Simulation summary

compound  symmetry  experiment  method  remark  ratio of bulk to shear moduli (K/G)  vl [km/s]  shear wave velocity [km/s]  mean acoustic wave velocity [km/s]  ΘD [K]  theoretical minimum κL [W/m-K]
Sc₃HfP₄  #65  -  r2SCAN  metallic, and in good metals electrons carry most of the heat  1.42  6.71  4.05  4.47  504  1.2
YCo₁₂B₆  #166  Debye temperature 580 K (calorimetric, specific heat)  r2SCAN  metallic, and in good metals electrons carry most of the heat  1.83  6.93  3.90  4.34  604  1.8